{"formula": "tetragonal barium titanate", "sg": "P4mm, No. 99", "case": "K_Ba defect", "xc": "HSE06 hybrid DFT", "remark": "the perfect host is probably unstable at 0 K; not checked against measurements", "highest stable charge [e]": 1, "lowest stable charge [e]": -1}
{"formula": "YAG garnet", "case": "Ni_i defect", "xc": "DD-RSH-CAM", "remark": "a lower state may be missing; a further charge may be stable; the carriers may be the host's own; a charge may not be stable; this method missed its lab check", "highest stable charge [e]": 4}
{"formula": "ordered GeSe0.25S0.75", "sg": "P-1, No. 2", "case": "P_i defect, atomically ordered alloy", "xc": "r2SCAN+rVV10 with HSE06 band edges", "remark": "a lower state may be missing; a charge may not be stable; a further charge may be stable", "highest stable charge [e]": 3}
{"formula": "zinc-blende ZnS", "sg": "F-43m", "case": "Ti on Zn's site", "xc": "DD-RSH-CAM", "remark": "this method missed its lab check", "highest stable charge [e]": 2, "lowest stable charge [e]": 0.00}
{"formula": "ordered Hf0.5Zr0.5O2", "sg": "P21, No. 4", "case": "K_Zr defect, atomically ordered alloy", "xc": "DD-RSH-CAM", "remark": "a further charge may be stable", "highest stable charge [e]": 1, "lowest stable charge [e]": -3}